Calculated properties

* the aqueous cleavage of the Hf-O bond of Hf(OH)2F-OHf(OH)3 (a cluster model of HfO2) by H2O2 (keeping its O-O bond), 3 further explicit waters, etchant at 1 mol/L, a path on which the metal first binds the new group: r2SCAN-D4/SMD//B3LYP-D4 (remark: this method missed its lab check; the metal has fewer neighbors than in many solids, so may react far more easily than its film; the metal may hold too few waters; ωB97M-V's barriers on metals are below measured ones; forms with a further bridge, which can be much lower, were left out) activation free energy at 25 °C (largest rise from the reactants or any earlier minimum) 57.4 kJ mol⁻¹, lg(k/s⁻¹) per bond from Eyring theory at 25 °C and c(etchant) = 1 mol/L 2.7
* the aqueous cleavage of the Si-O bond of SiF3-OSi(OH)3 (a cluster model of SiO2) by OH⁻, no further explicit waters, etchant at 1 mol/L, associative path: ωB97M-V/C-PCM//B3LYP-D4 (remark: this method missed its lab check; with so few waters the barrier may be far off) activation free energy at 25 °C (largest rise from the reactants or any earlier minimum) 91.3 kJ mol⁻¹, lg(k/s⁻¹) per bond from Eyring theory at 25 °C and c(etchant) = 1 mol/L -3.2
* two-HF cleavage of the Si–C bond of Si(OH)F2–CH2SiH3 in aqueous solution, a cluster model of either SiC or SiCO, 3 further explicit waters, etchant at 1 mol/L, its parts already together, an alternative to the lowest path found, associative path: ωB97M-V/SMD//B3LYP-D4 (remark: this method missed its lab check) activation free energy at 25 °C (largest rise from the reactants or any earlier minimum) 145.8 kJ mol⁻¹
* cleavage of the Si-N bond of Si(NH2)3-N(SiH3)2, a silicon nitride model cluster, by H₂O with acetic acid assistance in water, 3 further explicit waters, etchant at 1 mol/L, an alternative to the lowest path found, associative path: PBE0-D3(BJ)/SMD//B3LYP-D4 (remark: this method missed its lab check; ωB97M-V's Si-N barriers are far below those from measured etch rates) activation free energy at 25 °C (largest rise from the reactants or any earlier minimum) 60.9 kJ mol⁻¹
* aqueous-phase scission of the yttrium–oxygen bond in Y(OH)2(H2O)-OY(OH)2(H2O) (a molecular model for Y2O3) by H3PO4, 3 further explicit waters, etchant at 1 mol/L, a path on which the metal first binds the new group: LC-ωPBE-D3(BJ)/SMD//B3LYP-D4 (remark: this method missed its lab check; the metal has fewer neighbors than in many solids, so may react far more easily than its film; the metal may hold too few waters; ωB97M-V's barriers on metals are below measured ones; forms with a further bridge, which can be much lower, were left out) Gibbs free energy barrier at 25 °C (largest rise from the reactants or any preceding minimum, including off-path minima) 50.2 kJ mol⁻¹, lg(k/s⁻¹) per bond from Eyring theory at 25 °C and c(etchant) = 1 mol/L 4.0
* aqueous cleavage of the Si-N bond of Si(SiH3)3-NHSiH3 (a cluster model of silicon-rich nitride) by water, 3 further explicit waters, in pure water, associative path: ωB97M-V/C-PCM//B3LYP-D4 (remark: this method missed its lab check; ωB97M-V's Si-N barriers are far below those from measured etch rates) activation free energy at 25 °C (largest rise from the reactants or any earlier minimum) 112.0 kJ mol⁻¹, log₁₀(k_TST/s⁻¹) per bond (pure H₂O, 25 °C) -6.8
* the aqueous oxidation of the Ge-Si bond of Ge(SiH3)3-SiH3 (a cluster model of SiGe) by H2O2 with NH3, 3 further explicit waters, etchant at 1 mol/L, its parts already together, an alternative to the lowest path found, multistep oxidation: ωB97M-V/C-PCM//B3LYP-D4 (remark: this method missed its lab check; ωB97M-V's barriers for Ge and SiGe are far above those from measured etch rates) activation free energy at 25 °C (largest rise from the reactants or any earlier minimum) 74.7 kJ mol⁻¹
* cleavage of the Si–C bond of Si(OSiH3)(OH)2–CH3, a molecular model of a low-κ organosilicate dielectric, by a pair of HF molecules in water, 3 further explicit waters, etchant at 1 mol/L, its parts already together, a second alternative to the lowest path found, dissociative path: LC-ωPBE-D3(BJ)/SMD//B3LYP-D4 (remark: this method missed its lab check; rough, as a constrained structure stands in for a saddle) activation free energy at 25 °C (largest rise from the reactants or any earlier minimum) 177.6 kJ mol⁻¹
* AcOOH-mediated oxidation of the silicon model compound Si(OH)3–SiH2OH at its Si–Si bond in water, 3 further explicit waters, etchant at 1 mol/L, multistep oxidation: r2SCAN-D4/SMD//B3LYP-D4 (remark: this method missed its lab check; a lower path may exist) activation free energy at 25 °C (largest rise from the reactants or any earlier minimum) 68.7 kJ mol⁻¹, lg(k/s⁻¹) per bond from Eyring theory at 25 °C and c(etchant) = 1 mol/L 0.8
* splitting of Si(OH)3–CH3 (a cluster mimicking low-k organosilica) at the Si–C bond by HF2⁻ under aqueous conditions, 4 further explicit waters, etchant at 1 mol/L, an alternative to the lowest path found, direct path with no adduct: PBE0-D3(BJ)/SMD//B3LYP-D4 (remark: this method missed its lab check) activation free energy at 25 °C (largest rise from the reactants or any earlier minimum) 160.5 kJ mol⁻¹
* the aqueous cleavage of the Si-O bond of Si(OH)2F-OH by F⁻ with NH4⁺, 3 further explicit waters, etchant at 1 mol/L, its parts already together, an alternative to the lowest path found, associative path: r2SCAN-D4/SMD//B3LYP-D4 (remark: this method missed its lab check) activation free energy at 25 °C (largest rise from the reactants or any earlier minimum) 50.6 kJ mol⁻¹
* HF2⁻-induced splitting of Ge(OH)3-OGe(OH)3 (GeO2 model cluster) at its Ge–O bond under aqueous conditions, 3 further explicit waters, etchant at 1 mol/L, associative path: ωB97M-V/C-PCM//B3LYP-D4 (remark: this method missed its lab check) activation free energy at 25 °C (largest rise from the reactants or any earlier minimum) 24.4 kJ mol⁻¹, lg(k/s⁻¹) per bond from Eyring theory at 25 °C and c(etchant) = 1 mol/L 8.5